Simulation summary

Task: estimate the HSE06 result for the CsRbTlSb(010) surface (#44) (film thickness 9.3 Å).
Answer: average nearest-neighbor distance ⟨dNN⟩ 3.363 Å, z_max − z_min of the slab's atomic positions 7.988 Å and shortest interatomic distance 2.969 Å

Q: What does r2SCAN give for the Y₃AgAl₃Ge₂(101̄0) surface (#189) (film thickness 18.1 Å)?
A: The average nearest-neighbor distance ⟨dNN⟩ is 2.767 Å, the z_max − z_min of the slab's atomic positions is 17.06 Å and the shortest interatomic distance is 2.644 Å.

Task: estimate the r2SCAN result for the rock-salt silver bromide(001) surface (#225) (film thickness 14.2 Å).
Answer: average nearest-neighbor distance ⟨dNN⟩ 2.857 Å, z_max − z_min of the slab's atomic positions 11.76 Å and shortest interatomic distance 2.806 Å

Q: What does r2SCAN give for the (010) surface of Ba2In2Bi2P (C2/m) (6.5 Å film)?
A: The average nearest-neighbor distance ⟨dNN⟩ is 2.845 Å, the z_max − z_min of the slab's atomic positions is 4.386 Å and the shortest interatomic distance is 2.469 Å.

Task: estimate the r2SCAN result for the YPd₂Si₂(100) surface (#139) (film thickness 8.2 Å).
Answer: average nearest-neighbor distance ⟨dNN⟩ 2.512 Å, z_max − z_min of the slab's atomic positions 6.445 Å and shortest interatomic distance 2.340 Å

Task: estimate the r2SCAN result for the YZr₅In₆(001) surface (#71) (film thickness 13.4 Å).
Answer: average nearest-neighbor distance ⟨dNN⟩ 3.108 Å, z_max − z_min of the slab's atomic positions 11.51 Å and shortest interatomic distance 3.043 Å

Q: What does r2SCAN give for the CoNi₂Sn₄(110) surface (#12) (film thickness 3.8 Å)?
A: The average nearest-neighbor distance ⟨dNN⟩ is 2.511 Å, the z_max − z_min of the slab's atomic positions is 3.017 Å and the shortest interatomic distance is 2.394 Å.

Q: What does r2SCAN+D3(BJ) give for a freestanding sheet of YGaI (#164) (number of layers: 2)?
A: The average nearest-neighbor distance ⟨dNN⟩ is 2.848 Å, the vertical distance between the top and bottom atoms is 19.50 Å and the average interlayer spacing is 11.47 Å.

Q: What does r2SCAN give for the ScMnPt₂(100) surface (#139) (film thickness 8.2 Å)?
A: The average nearest-neighbor distance ⟨dNN⟩ is 2.722 Å, the z_max − z_min of the slab's atomic positions is 6.808 Å and the shortest interatomic distance is 2.654 Å.

Q: What does HSE06 give for the KLiCu₂Cl₄(001) surface (#23) (film thickness 12.0 Å)?
A: The average nearest-neighbor distance ⟨dNN⟩ is 2.324 Å, the z_max − z_min of the slab's atomic positions is 11.00 Å and the shortest interatomic distance is 2.134 Å.

Task: estimate the HSE06 result for the CsZnInCl₆(112̄0) surface (#149) (film thickness 9.7 Å).
Answer: average nearest-neighbor distance ⟨dNN⟩ 2.479 Å, z_max − z_min of the slab's atomic positions 10.00 Å and shortest interatomic distance 2.172 Å

Task: estimate the r2SCAN result for the BaCaZn(110) surface (#123) (film thickness 10.9 Å).
Answer: average nearest-neighbor distance ⟨dNN⟩ 3.214 Å, z_max − z_min of the slab's atomic positions 9.097 Å and shortest interatomic distance 3.076 Å

Q: What does r2SCAN give for the ScHf₄N₄(001) surface (#87) (film thickness 6.7 Å)?
A: The average nearest-neighbor distance ⟨dNN⟩ is 2.182 Å, the z_max − z_min of the slab's atomic positions is 4.689 Å and the shortest interatomic distance is 2.137 Å.

Task: estimate the HSE06 result for a (112̄0) slab of bismuth indate (BiInO₃) (#161) (film thickness 8.8 Å).
Answer: average nearest-neighbor distance ⟨dNN⟩ 2.094 Å, z_max − z_min of the slab's atomic positions 7.978 Å and shortest interatomic distance 2.034 Å

Q: What does HSE06 give for the YLuS₃(110) surface (#63) (film thickness 3.6 Å)?
A: The average nearest-neighbor distance ⟨dNN⟩ is 2.560 Å, the z_max − z_min of the slab's atomic positions is 2.487 Å and the shortest interatomic distance is 2.545 Å.

Q: What does r2SCAN+D3(BJ) give for a freestanding sheet of Al₂Si₂P₃Br₃ (#157) (number of layers: 3)?
A: The average nearest-neighbor distance ⟨dNN⟩ is 2.233 Å, the vertical distance between the top and bottom atoms is 18.57 Å and the average interlayer spacing is 7.333 Å.

Q: What does PBEsol give for a (100)-oriented film of W₅Mo₄ (approximately 9 Å thick, with Ru on the outermost W sites)?
A: The average nearest-neighbor distance ⟨dNN⟩ is 2.590 Å, the vertical distance between the top and bottom atoms is 7.462 Å and the substituent–host NN distance in the slab is 2.504 Å.

Task: estimate the r2SCAN+D3(BJ) result for a freestanding sheet of niobium ditelluride (NbTe₂) (#187) (number of layers: 2).
Answer: average nearest-neighbor distance ⟨dNN⟩ 2.797 Å, vertical distance between the top and bottom atoms 10.46 Å and average interlayer spacing 6.804 Å

Task: estimate the r2SCAN result for the SrScAs(100) surface (#139) (film thickness 6.6 Å).
Answer: average nearest-neighbor distance ⟨dNN⟩ 2.969 Å, z_max − z_min of the slab's atomic positions 4.846 Å and shortest interatomic distance 2.764 Å

Task: estimate the HSE06 result for a (111) slab of uranium dinitride (UN₂) (#225) (film thickness 18.1 Å).
Answer: average nearest-neighbor distance ⟨dNN⟩ 2.255 Å, z_max − z_min of the slab's atomic positions 16.52 Å and shortest interatomic distance 2.250 Å

Q: What does PBEsol give for a (101)-oriented film of Zr₅Ga₃ (approximately 7 Å thick, with Al on the outermost Ga sites)?
A: The average nearest-neighbor distance ⟨dNN⟩ is 2.785 Å, the vertical distance between the top and bottom atoms is 5.690 Å and the substituent–host NN distance in the slab is 2.754 Å.

Task: estimate the PBEsol result for the NaSO₂(001) surface (#13) (film thickness 8.6 Å).
Answer: average nearest-neighbor distance ⟨dNN⟩ 1.719 Å, z_max − z_min of the slab's atomic positions 7.363 Å and shortest interatomic distance 1.517 Å

Task: estimate the PBEsol result for the Tb₂BiO₂(100) surface (#139) (film thickness 7.7 Å).
Answer: average nearest-neighbor distance ⟨dNN⟩ 2.359 Å, z_max − z_min of the slab's atomic positions 5.884 Å and shortest interatomic distance 2.112 Å

Q: What does HSE06 give for a (110) slab of zinc peroxide (ZnO₂) (#205) (film thickness 8.6 Å)?
A: The average nearest-neighbor distance ⟨dNN⟩ is 1.657 Å, the z_max − z_min of the slab's atomic positions is 8.184 Å and the shortest interatomic distance is 1.451 Å.